First-principles data

Q: What does HSE06 give for V_O near the interfaces of SiO2 on the two polar faces of 4H-SiC (depth 3.8 Å in a-SiO2 from interface 2 with the C face (000-1) of 4H-SiC, site with 2 Si neighbours) (remark: one site in one model; this method missed its lab check)?
A: The transition level above valence band of 4H-SiC (+2/0) is 1.47 eV, the transition level below conduction band of 4H-SiC (+2/0) is 1.67 eV, the transition level above valence band of amorphous SiO2 (+2/0) is 3.68 eV and the transition level below conduction band of amorphous SiO2 (+2/0) is 3.79 eV.

Task: estimate the HSE06+rVV10 on r2SCAN+rVV10 geometries result for Au single atom on pristine 1H-phase MoTe2 monolayer, free-standing (remark: not checked against measurements).
Answer: barrier to pass through the sheet from where it lands 1.73 eV

Q: What does HISS give for a Si dangling bond (backed by two Si and one Ge, a centre of the Pb family) near the interface of SiO2 on biaxially strained Si0.75Ge0.25(001) (in-plane lattice constant of Si) (0.9 Å into the Si0.75Ge0.25 from interface 1, total charge 0, reaction: Si• + HF → Si-F + H) (remark: one path at one site in one model; the released atom ends up bonded, not free; not checked against measurements)?
A: The forward barrier is 1.67 eV.

Q: What does transition-state theory on HSE06-D3(BJ)//r2SCAN+rVV10 give for the reaction Hf(MeCp)2Me2 → Hf(MeCp)2Me* + Me* (Hf(MeCp)2Me2 = dimethylbis(methylcyclopentadienyl)hafnium) on amorphous HfO2 with 6.7 OH/nm² (1.19 nm² supercell, gas pressure 10 Pa) (remark: r2SCAN+rVV10 missed its lab check on sticking probabilities; a lower path may exist; crowded by its periodic images; one patch of a glass that a learned potential made; other bonds change too; the product can fall back, so it assumes a further step that takes 1 s; with estimated vibrations)?
A: The log10 of the net rate per site in s⁻¹, ignoring competing reactions (150 °C) is -6.8, the log10 of the net rate per site in s⁻¹, ignoring competing reactions (250 °C) is -4.2, the log10 of the net rate per site in s⁻¹, ignoring competing reactions (350 °C) is -4.8 and the log10 of the net rate per site in s⁻¹, ignoring competing reactions (450 °C) is -6.3.

Q: What does harmonic transition-state theory on rev-vdW-DF2 give for the reaction SiClI* → SiI* + Cl* on Si-terminated NbSi2(10-12) (remark: this method missed its lab check on barriers)?
A: The log10 of the forward rate constant in s⁻¹ (200 °C) is 8.6, the log10 of the forward rate constant in s⁻¹ (300 °C) is 9.3 and the log10 of the forward rate constant in s⁻¹ (400 °C) is 9.7.

Q: What does PBEsol ΔSCF on r2SCAN+rVV10 geometries give for an N atom (bonded to 2 C and Ta; N-C 1.40 to 1.46 Å, N-Ta 2.07 Å; one of 3 alike) of intact adsorbed Ta(NMe2)5 on O-covered Ir(111) (0.25 ML, fcc sites, 2×2) (at a coverage of 0.98/nm²) (remark: not checked against measurements; at best metastable, as a reacted form is lower)?
A: The core-level N 1s binding-energy shift (relative to N bonded to 2 C and Ta in gaseous Ta(NMe2)5, 1.44, 1.45 and 2.03 Å from its heavy neighbours, after adding the adsorbate-free surface's work function) is 0.73 eV.

Task: estimate the ωB97M-V/SMD//B3LYP-D4 result for the Y-O scission intermediate (Y2O3 model cluster: YCl2(H2O)-OY(OH)2(H2O), etchant: F⁻, solvent: water) (3 further explicit waters, etchant at 1 mol/L, a path on which the metal first binds the new group; at this point: with the bond whole and a new group other than water on the metal).
Answer: Y-O Wiberg bond order (bond to the leaving group) 0.45, intrinsic atomic orbital charge on the central Y 1.22 e, intrinsic atomic orbital charge on the leaving O -0.84 e and Y-F Wiberg bond order (new bond) 0.54

Task: estimate the ωB97M-V//ωB97X-D3(BJ) result for the gas-phase protolysis ZrF4 + HCl → ZrClF3 + HF (remark: this method missed its lab check on activation energies; the saddle lies below the separated products).
Answer: activation enthalpy at 298 K (from separated reactants, singlet path) 13.0 kJ/mol

Q: What does HSE06 give for As_i in rutile GeO2 (remark: a lower state may be missing; this method missed its lab check)?
A: The lowest stable charge is 0.00 e.

Q: What does r2SCAN+rVV10 give for the band of the rock of CH3 bonded to C (2 modes per cell) at the reacting site after the step O-H* + Ru(EtCp)(dmpd) → O-Ru(EtCp)* + Hdmpd (dmpd = 2,4-dimethylpentadienyl) on OH-terminated α-cristobalite SiO2(101) with 4.9 single Si-OH groups per nm² (cell area 1.6 nm²) (remark: such values missed their lab check in r2SCAN+rVV10; the product may have lower forms)?
A: The harmonic wavenumber (intensity-weighted mean) is 1077 cm-1 and the harmonic wavenumber with D in place of H is 889 cm-1.

Task: estimate the PBEsol result for the band of the Ge-O stretch of O bonded to Ge and Si (mixed with the Si-O stretch of O bonded to Ge and Si; one mode per cell) at the reacting site after the step O-H* + SiMe3(NMe2) → O-SiMe3* + HNMe2 on OH/H-terminated Ge(100)-(2×1) (one of each per dimer, all OH on the same side of the dimer row) (cell area 1.3 nm²) (remark: the product may have lower forms).
Answer: harmonic wavenumber 475 cm-1

Q: What does PBEsol give for anatase-phase TiO2 with 1 Ga substituted for Ti and 1 H inserted interstitially in a cell of 8 formula units (lowest-energy configuration in the search, zero-stress geometry, symmetry P1, a ≤ b along the parent anatase axes, single-domain crystal at constant strain, 0 K) (remark: the same calculation in r2SCAN+rVV10 missed its lab check)?
A: The lowest principal static permittivity is 24.3, the middle principal static permittivity is 52.4 and the highest principal static permittivity is 58.3.

Q: What does PBEsol give for the step running along the [011] direction on the (100) facet of cubic Cu (space group Fm-3m, No. 225) (single-layer height, without reconstruction) (remark: not checked against measurements; fitted to a few narrow terraces)?
A: The step-step repulsion coefficient A (in an energy per length of A/w² for terraces of width w) is 149 meV Å.

Q: What does RPBE ΔSCF on r2SCAN+rVV10 geometries give for a surface W atom (bonded to 10 W, and to F of the adsorbate; 0.1 Å above the adsorbate-free surface's top heavy atom; one of 4 alike) beside reacted SiF4 (split into F3Si (on W) and F (on W)) on bare W(110) (coverage 0.88 per nm²) (remark: its lab check passed, but had no case like this; other products may be lower)?
A: The core-level W 4f7/2 binding energy (from the Fermi level, calibrated to one measured line) is 31.37 eV and the core-level W 4f7/2 binding-energy shift (relative to the substrate's own line) is -0.02 eV.

Task: estimate the r2SCAN result for diffusion of Ru-site Al via Ru vacancies in hcp Ru (path: the lowest for long-range travel) (remark: a rival form or path lies close; the same calculation in PBEsol missed its lab check).
Answer: lowest principal value of the saddle's elastic dipole less the ground state's orientation average (positive if it expands the crystal) -1.4 eV, middle principal value of the saddle's elastic dipole less the ground state's orientation average (positive if it expands the crystal) 0.2 eV and highest principal value of the saddle's elastic dipole less the ground state's orientation average (positive if it expands the crystal) 11.6 eV

Task: estimate the r2SCAN result for an O atom (bonded to 1 Ga and 2 Zn; 3.14 Å from the defect) at interstitial H (charge -1; as H on metal; nearest metals Zn at 1.7 Å, In at 1.8 Å, Ga at 2.8 Å, In at 3.2 Å and Zn at 3.2 Å) in In-Ga-Zn oxide (amorphous, 1:3:2 metal atomic ratio) (remark: such values missed their lab check; a learned potential made the glass; the structure isn't a minimum in HSE06; usually not the lowest form at this charge).
Answer: quadrupole coupling C_Q of ¹⁷O 4.83 MHz and field-gradient asymmetry η 0.73

Task: estimate the ωB97M-V//r2SCAN+rVV10 result for the etch step *Ga + *OH + HF(g) → *Ga-F + H2O(g) (HF turning OH into H2O) on GaN(0001) with every outermost Ga singly capped (OH:H2O = 3:1) (1.05 nm² surface cell) (remark: not checked against measurements; the polar slab has an unscreened field; the surface is metastable, as it has a lower form).
Answer: adsorption energy before reaction (negative if bound) -0.73 eV, reaction energy (from the separated reactants to the separated products) -0.24 eV, reaction energy (from the separated reactants to the separated products, at the best site found) -0.31 eV, reaction energy (from the separated reactants to the adsorbed products, before desorption) -0.68 eV and desorption energy of the gaseous product 0.43 eV

Q: What does CCSD(T)//ωB97X-D3(BJ) give for the gas-phase dissociative ionization e⁻ + AlOI → AlO + I⁺ + 2 e⁻ (remark: not checked against measurements)?
A: The thermochemical threshold energy at 0 K is 13.21 eV.

Task: estimate the r2SCAN result for La_Ga in rhombohedral ZnInGaO4 (space group R3m, No. 160) (ordered model, charge q = 0).
Answer: distance from La to O (the 3 nearest O) 2.25 Å, stretching force constant between La and O (the 3 nearest O) 9.0 eV/Å², distance from La to O (the 4th nearest O) 2.29 Å, stretching force constant between La and O (the 4th nearest O) 6.4 eV/Å², distance from La to O (the 5th nearest O) 2.31 Å and stretching force constant between La and O (the 5th nearest O) 6.0 eV/Å²

Task: estimate the r2SCAN+rVV10//rev-vdW-DF2 result for the reaction Co(iPr-dad)2(g) + Si2Cl6(g) → CoSi(s) + 4 CH3CHCH2(g) + SiCl2(g) + 4 HCN(g) + 4 HCl(g) (iPr-dad: 1,4-diisopropyl-1,4-diazabutadiene) (remark: this method missed its lab check, putting depositions too far uphill).
Answer: electronic reaction energy 12.96 eV, reaction free energy with each gas at 1 bar (200 °C) 3.23 eV, reaction free energy with each gas at 1 bar (300 °C) 1.44 eV and reaction free energy with each gas at 1 bar (400 °C) -0.34 eV

Q: What does transition-state theory with Eckart tunneling on r2SCAN-D4//ωB97X-D3(BJ) give for the gas-phase reaction TaF5 + H2O2 → Ta(OOH)F4 + HF (remark: the same calculation in ωB97M-V missed its lab check on rates)?
A: The log10 of the rate constant in cm³ molecule⁻¹ s⁻¹ (100 °C, high-pressure limit) is -14.9, the log10 of the rate constant in cm³ molecule⁻¹ s⁻¹ (200 °C, high-pressure limit) is -14.6, the log10 of the rate constant in cm³ molecule⁻¹ s⁻¹ (300 °C, high-pressure limit) is -14.4 and the log10 of the rate constant in cm³ molecule⁻¹ s⁻¹ (400 °C, high-pressure limit) is -14.3.

Q: What does DD-PBE0 on HSE06 geometries give for the O_i-O_i associate in beta-Si3N4 (space group P63/m, No. 176) (charge -1, spin 1/2, about C1 symmetry, nucleus: N with 3 Si at 1.68 to 1.73 Å, 2.39 Å from the atom with the most spin)?
A: The isotropic ¹⁴N hyperfine coupling a is 18.9 MHz, the axial ¹⁴N hyperfine coupling b (A∥ = a + 2b) is 3.71 MHz, the quadrupole coupling eQVzz/h of ¹⁴N is -1.84 MHz and the net spin on the atom (in its Voronoi cell) is 0.066 electrons.

Task: estimate the optB88-vdW//PBE0-D3(BJ) result for the gas-phase reaction Si(CH3)3(N(C(CH3)(NCH(CH3)2))(CH(CH3)2)) → Si(CH3)3(N(C(CH3)(NH))(CH(CH3)2)) + CH3CHCH2 (remark: the same calculation in ωB97M-V missed its lab check on main-group barriers).
Answer: activation enthalpy at 298 K (one step) 241.7 kJ/mol

Q: What does B2GP-PLYP-D3(BJ)//ωB97X-D3(BJ) give for NiOCl → NiO + Cl (gas phase) (remark: not checked against measurements; spin-contaminated)?
A: The bond dissociation energy at 0 K is 3.77 eV.

Q: What does scalar-relativistic LDA give for an isolated neutral K–Mn atom pair (lowest-energy state found, zero impact parameter, as a function of c.m. collision energy) (remark: not checked against measurements)?
A: The distance of closest approach (at 1 eV) is 2.031 Å, the distance of closest approach (at 3 eV) is 1.738 Å, the distance of closest approach (at 10 eV) is 1.436 Å, the distance of closest approach (at 30 eV) is 1.189 Å, the distance of closest approach (at 100 eV) is 0.909 Å and the distance of closest approach (at 300 eV) is 0.694 Å.

Task: estimate the PBEsol on HSE06 geometries result for Ni_Ga in beta-Ga2O3 (charge -1, spin 1, on the Ga site with 6 O at a mean 2.00 Å, about Cs symmetry, nucleus: Ga with 6 O at 1.95 to 2.09 Å, 3.06 Å from the atom with the most spin, mean of 2 alike).
Answer: quadrupole coupling eQVzz/h of ⁶⁹Ga 11.9 MHz and net spin on the atom (in its Voronoi cell) -0.001 electrons

Q: What does r2SCAN+rVV10 give for the reaction Ti-O + H2O → Ti-OH + H-O of one molecule with one Ti-O bond in TiSi2O6 (amorphous) (bond with min. ETS among those tested) (remark: barely checked against measurements; a learned potential made the glass; probably about 0.2 eV too low, to judge by coupled cluster on molecules; the search is unsure in glasses with a metal)?
A: The activation barrier (from the molecule's lowest state beside the bond) is 0.51 eV.

Task: estimate the r2SCAN+rVV10 result for R-stacked bilayer MoS2 sliding from the AbA BcB to the AbA CaC configuration (stacking written from the bottom layer up, anion sites capitalized) (remark: this method missed its lab check).
Answer: width of a shear domain wall (Frenkel-Kontorova model) 4.13 nm

Q: What does r2SCAN give for an O atom (bonded to 4 Zn; 3.48 Å from the defect) at interstitial H (charge +1; as a hydroxyl; nearest metals Ga at 2.5 Å, Zn at 2.6 Å, Zn at 2.6 Å, Ga at 2.7 Å and In at 2.7 Å) in In-Ga-Zn oxide (amorphous, 1:1:2 metal atomic ratio) (remark: such values missed their lab check; a learned potential made the glass)?
A: The quadrupole coupling C_Q of ¹⁷O is -2.64 MHz and the field-gradient asymmetry η is 0.85.

Task: estimate the r2SCAN+rVV10 result for wurtzite ZnO containing 50 at.% magnesium relative to total cations ((0001) growth plane, -2% biaxial strain, disorder represented by a single quasi-random Zn24Mg24O48 supercell) (remark: not checked against measurements).
Answer: lattice constant a 3.182 Å and lattice constant c 5.244 Å

Q: What does r2SCAN give for the recoil ejection of Cl from the surface of initially bare Si(100), with buckled dimers (p(2×2)), then modified (added Cl: 6.8 per nm²) (kick along the outward normal to the Cl atom, which has 1 Cl-Si bond to the surface and is outermost, 1.18 nm² cell at 0 K)?
A: The length of its Cl-Si bond to the surface (before the kick) is 2.06 Å and the Bader charge of the kicked Cl (before the kick) is -0.73 e.

Task: estimate the r2SCAN molecular dynamics result for one impact of a neutral 25 eV Ar atom on free sheet of graphene (incident along the normal, on a line that passes 1.10 Å from C at the top and 1.11 Å from C at the top, slab at 0 K) (remark: one trajectory, not a mean).
Answer: greatest depth of the Ar (below the host's highest atom, negative above it) -0.85 Å, closest approach of the projectile to any C atom 1.83 Å and greatest recoil energy of any of the slab's C atoms 2.69 eV